DFT results

Cu2InAlSe4 [#82], Mg_Al center, under the most favorable growth conditions for the defect / r2SCAN with HSE06 band edges / formation energy E_f of the defect with charge 0 for a Fermi level at the top of the valence band: 0.87 eV / formation energy E_f of the defect with charge -1 for a Fermi level at the top of the valence band: 0.99 eV
Mg3V2Al18(110) slab [#227], outermost layer 1.5 Al (out of 5 Al), subsurface half a layer of MgV, 2 Al, 3.5 Al (out of 5 Al) and Mg2VAl4 / DFT (r2SCAN) / mean in-plane tensile surface stress: 1.8 N/m